First-principles data

Q: What does hybrid DFT (HSE06) give for Na2AgCeCl8 (P-1)?
A: The theoretical lowest direct bandgap is 1.64 eV.

Q: What does DFT (r2SCAN) give for V2InC (P63/mmc)?
A: The V/N is 13.2 Å³ per atom.